When PtIr₅Rh₂ (C222) is calculated with DFT-r2SCAN, the B0 is 342 GPa.
We ran SevenNet-l3i5 (machine-learned potential) on CsCo3O6 (C2/m) and found that its B0 is 48 GPa.
When YLa₂Mg (P4mm) is calculated with SevenNet-0 (machine-learned potential), the B0 is 32 GPa.
We ran MACE-MPA-0 (machine-learned potential) on GaInLaCa (F4̄3m) and found that its B0 is 42 GPa.
We ran PET-OMAD-S (machine-learned potential) on Sn₇InPd₆ (Cm) and found that its B0 is 100 GPa.
When Rh₂MnTi (P4/mmm) is calculated with DFT-PBEsol, the B0 is 198 GPa.
When Ti6CoRu7Al2 (C2) is calculated with DFT-PBEsol, the B0 is 228 GPa.
We ran PET-OMat-S (machine-learned potential) on CuAg₇ (Cmmm) and found that its B0 is 90 GPa.
We ran SevenNet-0 (machine-learned potential) on Y₂Sb₄O₈BrCl (I4/mmm) and found that its B0 is 63 GPa.
When AlAg₄Au₅ (P4/mmm) is calculated with PET-MAD-S 1.6 (machine-learned potential), the B0 is 105 GPa.
We ran Stillinger-Weber (force field) on ordered Hg₀.₅Zn₀.₅Te (P3m1) and found that its B0 is 48 GPa.
When Sn₂Cu₂AuPd (Imma) is calculated with PET-OMat-S (machine-learned potential), the B0 is 92 GPa.